According to rVV10, PtSSe [R-3m] has a formation energy of -0.39 eV atom⁻¹.
According to DFT-HSE06, a V_{W}^0 center in WMo5N3 (tungsten molybdenum nitride) [P3m1] (36-atom supercell, referenced to the pure elements) (remark: doubtful: it includes the strain energy of another functional's geometry) has a ΔE_f of 2.01 eV.